- CsRbGeO3 in C2/m, monoclinic: r2SCAN meta-GGA average volume per atom 20.7 Å³ per atom
- Sr3Au4Al7 in C2/m, monoclinic: r2SCAN meta-GGA average volume per atom 21.0 Å³ per atom